PET-MAD, on structures that it relaxed and DFT didn't gives YNi4In (100) in F-43m, #216 (remark: on (100), nearest to Ni) a barrier to splitting adsorbed NH3 by a learned potential, which relaxed the structures of 0.80 eV, a transition-state energy for splitting NH3 by a learned potential, which relaxed the structures of -0.28 eV and an energy of NH3's fragments side by side by a learned potential, which relaxed the structures of -1.29 eV.

PET-MAD, on structures that it relaxed and DFT didn't predicts that Sr4Zn2Ge (010) in Pnma, #62 (remark: on (010), N next to Sr, H to Sr and Zn) has a barrier to splitting adsorbed NH3 by a learned potential, which relaxed the structures of 0.75 eV, a transition-state energy for splitting NH3 by a learned potential, which relaxed the structures of -0.08 eV and an energy of NH3's fragments side by side by a learned potential, which relaxed the structures of -1.87 eV.